Calculated properties

With transition-state theory on HSE06-D3(BJ)//r²SCAN+rVV10, we obtain for the etch step CH3Cl(g) → CH3 (on 1 Ge) + Cl (on 1 Ge) (CH3Cl breaking its C-Cl bond) on bare Ge(111), with adatoms and rest atoms (2×2) (1.66 nm² cell) (remark: not checked against measurements) a log10 of the rate of passage through the TS in s⁻¹ per free site from the gas-phase reactant at 1 Torr and 25 °C of -5.3, a log10 of the rate of passage through the TS in s⁻¹ per free site from the gas-phase reactant at 1 Torr and 250 °C of -2.1, a log10 of the rate of passage through the TS in s⁻¹ per free site from the gas-phase reactant at 1 Torr and 600 °C of -0.1, a log10 of the rate constant in s⁻¹ for passage from the adsorbed state through the TS at 25 °C of -2.2, a log10 of the rate constant in s⁻¹ for passage from the adsorbed state through the TS at 250 °C of 3.7 and a log10 of the rate constant in s⁻¹ for passage from the adsorbed state through the TS at 600 °C of 6.8.